Simulation summary

α-cristobalite SiO2(101) with 4.9 NH2 per nm², aniline adsorbed, 1.63 nm² cell, gas at 10 Pa
functional: transition-state theory on optB88-vdW//r2SCAN+rVV10
remark: not checked against measurements; the slab has a lower form; the surface is metastable, as it has a lower form
base-10 logarithm of the equilibrium fractional coverage of the intact adsorbate at 250 °C, without reactions: -5.8